Calculated properties

## 5-layer WS2 with AbA BaB AcA BaB AbA stacking, site letters run upward through the stack, cations lowercase and anions uppercase
rev-vdW-DF2 results
remark: not checked against measurements
in-plane lattice parameter a constrained to the monolayer value: 3.170 Å
E_b per interface: 22.71 meV/Å^2
electrostatic potential step Δφ across the slab (vacuum above minus below): 0.0 mV
2D polarization P_z (+z upward, normal to the layers): 0.000 pC/m

## 6-layer stack of InSe in AbbA BccB AbbA BccB AbbA BccB stacking, site letters run upward through the stack, cations lowercase and anions uppercase
optB86b-vdW results
remark: not checked against measurements
in-plane lattice parameter a constrained to the monolayer value: 4.022 Å
E_b per interface: 18.84 meV/Å^2
electrostatic potential step Δφ across the slab (vacuum above minus below): -8.0 mV
2D polarization P_z (+z upward, normal to the layers): -0.071 pC/m

## a 5-layer stack of BN in Ab Bc Ab Bc Cb stacking, sites lettered from the bottom, anions in capitals
r2SCAN+rVV10 results
in-plane lattice parameter a constrained to the monolayer value: 2.498 Å

## antiparallel bilayer of GaS on H-MoTe2 sliding from AbA BaaB to AbA CbbC stacking, stacking sequence read from the bottom up, capital letters denote anions, lattice-matched by strain
r2SCAN+rVV10 results
remark: not checked against measurements
lattice constant a: 3.557 Å
biaxial strain of the H-MoTe2 layer: 0.59 %
in-plane biaxial strain of the GaS layer: -0.54 %
change in electrostatic potential difference across the slab (vacuum above minus vacuum below): 13.0 mV
switchable P_2D (half the absolute change in vertical dipole per area): 0.058 pC/m
interlayer binding energy (in AbA BaaB stacking): 17.85 meV/Å²

## R-type WSe2 homobilayer switching from AbA BcB to AbA CaC stacking by interlayer sliding, 8 GPa out-of-plane compression, bottom-to-top site notation, anions capitalized
DFT-LDA results
remark: not checked against measurements
in-plane lattice parameter a constrained to the monolayer value: 3.252 Å
change in electrostatic potential difference across the slab (vacuum above minus vacuum below): 291.7 mV
switchable P_2D (half the absolute change in vertical dipole per area): 1.291 pC/m
interlayer slip barrier: 72.22 meV per unit cell
interlayer sliding barrier per unit area: 7.883 meV/Å^2
maximum interlayer shear stress: 2104 MPa

## bilayer α-In2Se3 (tetrahedral sides facing each other) sliding from AcBbA BcCaB to AcBbA CaAbC stacking, in-plane lattice strained -1% along both axes, site letters run upward, cations lowercase and anions uppercase
DFT-LDA results
remark: not checked against measurements; a layer's own planes slip at some shifts, so it may keep its form only by symmetry
a (fixed at the monolayer value for the given strain): 3.942 Å
change in electrostatic potential difference across the slab (vacuum above minus vacuum below): 35.7 mV
switchable P_2D (half the absolute change in vertical dipole per area): 0.158 pC/m
maximum interlayer shear stress: 330 MPa

## 5-layer stack of MoS2 in AbA CaC BcB CbC BaB stacking, site letters run upward through the stack, cations lowercase and anions uppercase
DFT-LDA results
remark: not checked against measurements
in-plane lattice parameter a constrained to the monolayer value: 3.120 Å
electrostatic potential step Δφ across the slab (vacuum above minus below): 83.0 mV
2D polarization P_z (+z upward, normal to the layers): 0.735 pC/m

## antiparallel HfS2 bilayer undergoing an interlayer translation from the AbC AcB to the AbC BaC registry, in-plane lattice strained +4% along both axes, site letters run upward, cations lowercase and anions uppercase
DFT-LDA results
remark: not checked against measurements
a (fixed at the monolayer value for the given strain): 3.707 Å
change in electrostatic potential difference across the slab (vacuum above minus vacuum below): -16.6 mV
switchable P_2D (half the absolute change in vertical dipole per area): 0.074 pC/m
interlayer slip barrier: 11.52 meV per unit cell
interlayer sliding barrier per unit area: 0.968 meV/Å^2
maximum interlayer shear stress: 229 MPa

## antiparallel SnSe2 bilayer undergoing an interlayer translation from the AbC AcB to the AbC BaC registry, in-plane lattice strained -2% along both axes, site letters run upward, cations lowercase and anions uppercase
rev-vdW-DF2 results
remark: not checked against measurements
a (fixed at the monolayer value for the given strain): 3.762 Å
change in electrostatic potential difference across the slab (vacuum above minus vacuum below): -50.3 mV
switchable P_2D (half the absolute change in vertical dipole per area): 0.223 pC/m
2D elastic stiffness c11 (single layer): 72.4 N/m
2D elastic stiffness c12 (single layer): 19.8 N/m

## 4-layer-thick MoSe2 sheet with the atomic-plane sequence AbA BaB AcA CaC, site letters run upward through the stack, cations lowercase and anions uppercase
r2SCAN+rVV10 results
in-plane lattice parameter a constrained to the monolayer value: 3.302 Å

## WS2/MoS2/WS2 trilayer with AbA BaB AbA stacking, stacking sequence read from the bottom up, capital letters denote anions, lattice-matched by strain
r2SCAN+rVV10 results
remark: not checked against measurements
lattice constant a: 3.173 Å
in-plane biaxial strain of the WS2 layer: -0.02 %
in-plane biaxial strain of the MoS2 layer: 0.05 %
E_b per interface: 22.35 meV/Å^2
electrostatic potential step Δφ across the slab (vacuum above minus below): 0.0 mV
2D polarization P_z (+z upward, normal to the layers): 0.000 pC/m

## a bilayer of GaSe-type In2SSe (Se-In-In-S from the bottom) on InSe sliding from AbbA BccB to AbbA CaaC stacking, sites lettered from the bottom, anions in capitals, strained to a common lattice
DFT-LDA results
remark: not checked against measurements
lattice constant a: 3.913 Å
change in electrostatic potential difference across the slab (vacuum above minus vacuum below): 37.2 mV
switchable P_2D (half the absolute change in vertical dipole per area): 0.165 pC/m
sliding barrier (out of AbbA CaaC stacking): 20.01 meV per unit cell
sliding barrier per area (out of AbbA CaaC stacking): 1.509 meV/Å²
sliding barrier (out of AbbA BccB stacking): 19.50 meV per unit cell

## parallel bilayer of HfSe2 sliding from AbC AbC to AbC BcA stacking, site letters run upward through the stack, cations lowercase and anions uppercase
optB86b-vdW results
remark: not checked against measurements
in-plane lattice parameter a constrained to the monolayer value: 3.728 Å

## parallel bilayer of WSi2N4 on MoSi2N4 sliding from AbBcBbA BcCaCcB to AbBcBbA CaAbAaC stacking, stacking sequence read from the bottom up, capital letters denote anions, lattice-matched by strain
optB86b-vdW results
remark: not checked against measurements
lattice constant a: 2.906 Å
change in electrostatic potential difference across the slab (vacuum above minus vacuum below): -278.9 mV
switchable P_2D (half the absolute change in vertical dipole per area): 1.235 pC/m

## antiparallel bilayer of Bi2Se3 on InSe sliding from AbbA BaCbA to AbbA CbAcB stacking, stacking sequence read from the bottom up, capital letters denote anions, lattice-matched by strain
r2SCAN+rVV10 results
remark: not checked against measurements
lattice constant a: 4.071 Å
in-plane biaxial strain of the InSe layer: 1.66 %
in-plane biaxial strain of the Bi2Se3 layer: -1.35 %
change in electrostatic potential difference across the slab (vacuum above minus vacuum below): -17.7 mV
switchable P_2D (half the absolute change in vertical dipole per area): 0.078 pC/m
interlayer binding energy (in AbbA CbAcB stacking): 16.25 meV/Å²

## parallel bilayer van der Waals heterostructure of PtSe2 on HfSe2 undergoing interlayer sliding from AbC AbC to AbC BcA, stacking sequence read from the bottom up, capital letters denote anions, lattice-matched by strain
r2SCAN+rVV10 results
remark: not checked against measurements
lattice constant a: 3.716 Å
in-plane biaxial strain of the HfSe2 layer: -0.86 %
in-plane biaxial strain of the PtSe2 layer: 0.78 %
change in electrostatic potential difference across the slab (vacuum above minus vacuum below): 33.9 mV
switchable P_2D (half the absolute change in vertical dipole per area): 0.150 pC/m
interlayer binding energy (in AbC AbC stacking): 18.78 meV/Å²